[transition-state theory on r²SCAN+rVV10] ZrSiO4 (amorphous), reaction Si-O + NH3 → Si-NH2 + H-O of one molecule with one Si-O bond, at one 1.67 Å bond of the attacked SiO4 unit, selected for low transition-state energy, the leaving O bound to 1 Si and 2 Zr at 98° and 105° from the bond (remark: not checked against measurements; a learned potential made the glass; other bonds change too; the search is unsure in glasses with a metal; a higher saddle may lie on the way; no tunnelling or back reaction): log10 of the reaction rate per bond in s⁻¹ at 400 °C, in equilibrium with the gas at 1 bar = 4.2, log10 of the reaction rate per bond in s⁻¹ at 900 °C, in equilibrium with the gas at 1 bar = 4.5